{"compound": "LaAg2BiS4", "space_group": "P2/m", "system": "electrons", "method": "HSE06+SOC", "highest power factor over relaxation time (with a coefficient of at least 100 microvolt per K, 300 K) [×10¹⁰ W/(m K² s)]": 8.7}
{"compound": "CaC2", "space_group": "Immm", "method": "r2SCAN meta-GGA", "mean longitudinal polar phonon [meV]": 51}
{"compound": "orthorhombic Pd3K2S4", "space_group": "Fddd, No. 70", "system": "300 K", "method": "r2SCAN meta-GGA", "cubic forces at classical thermal displacements percent of harmonic": 22, "four phonon percent of heat carrying phonons scattering": 22, "tunnelling percent of conductivity": 12}
{"compound": "rhombohedral Sb2Se2S", "space_group": "R3m, No. 160", "system": "n-type carriers", "method": "HSE06+SOC", "Seebeck coefficient at 600 K (doping 1e+18 per cm³) [μV/K]": -421, "Seebeck coefficient at 600 K (doping 1e+19 per cm³) [μV/K]": -242, "Seebeck coefficient at 600 K (doping 1e+20 per cm³) [μV/K]": -101}
{"compound": "tetragonal Ir2CaSi2", "space_group": "I4/mmm, No. 139", "method": "PBEsol+SOC", "plasma energy [eV]": 4.3, "root mean square Fermi speed [×10⁶ m/s]": 0.66, "coupling weighted logarithmic mean phonon energy [meV]": 22, "coupling weighted root mean square phonon energy [meV]": 30, "lambda times mean square phonon energy [meV²]": 190, "phonon energy below which half of lambda lies [meV]": 19}
{"compound": "tetragonal RuSbO4", "space_group": "I41md, No. 109", "system": "300 K", "method": "r2SCAN meta-GGA", "frequency below which heat is carried in 100 nm grains (50%) [cm-1]": 127, "frequency below which heat is carried in 100 nm grains (90%) [cm-1]": 261}
{"compound": "defect chalcopyrite Ga2CdTe4", "space_group": "I-4, No. 82", "system": "holes in the valence band", "method": "r²SCAN+SOC", "Seebeck coefficient at 300 K (doping 1e+18 per cm³) [μV/K]": 398, "Seebeck coefficient at 300 K (doping 1e+19 per cm³) [μV/K]": 227, "Seebeck coefficient at 300 K (doping 1e+20 per cm³) [μV/K]": 119, "Seebeck coefficient at 300 K (doping 1e+21 per cm³) [μV/K]": 39}
{"compound": "GeAsTe3", "space_group": "P-31m", "method": "r²SCAN+SOC", "remark": "The undoped crystal's own electrons and holes change the coefficient by 10 μV/K or more up to 10¹⁹ per cm³ at 600 K and up to 10²⁰ at 900 K, and the second set's often at heavier doping and lower temperature too. Those values, of which some even have their sign reversed, hang on the gap, and on giving electrons and holes the same relaxation time. r2SCAN usually makes a gap too narrow. HSE06 gives these bands a gap of 0.53 eV", "undoped carriers of each sign (300 K) [per cm³]": 1e+16, "undoped carriers of each sign (600 K) [per cm³]": 1.1e+18, "undoped carriers of each sign (900 K) [per cm³]": 8e+18}
{"compound": "tetragonal Al2TeS2", "space_group": "I41md, No. 109", "system": "300 K", "method": "r²SCAN+rVV10", "lattice thermal conductivity within one 100 nm grain (a) [W/(m K)]": 2.5, "lattice thermal conductivity within one 100 nm grain (b) [W/(m K)]": 2.5, "lattice thermal conductivity within one 100 nm grain (c) [W/(m K)]": 2.6}
{"compound": "orthorhombic Mo2CaO4", "space_group": "Pmmn, No. 59", "system": "600 K", "method": "r²SCAN+U", "frequency below which heat is carried (50%) [cm-1]": 75, "frequency below which heat is carried (90%) [cm-1]": 171}
{"compound": "BaSi2-type BaGe2", "method": "r2SCAN meta-GGA", "electron Frohlich coupling": 0.635, "electron polaron binding [meV]": 9.3, "electron polaron mass [m_e]": 0.41, "hole Frohlich coupling": 0.689, "hole polaron binding [meV]": 10, "hole polaron mass [m_e]": 0.49}
{"compound": "hexagonal NiZr5Sb3", "space_group": "P63/mcm, No. 193", "method": "r2SCAN meta-GGA", "rms displacement at 298 K (Zr, c) [Å]": 0.070, "rms displacement at 298 K (Zr, perpendicular to c) [Å]": 0.071, "rms displacement at 298 K (Ni, c) [Å]": 0.099, "rms displacement at 298 K (Ni, perpendicular to c) [Å]": 0.084, "rms displacement at 298 K (Sb, c) [Å]": 0.075, "rms displacement at 298 K (Sb, perpendicular to c) [Å]": 0.068}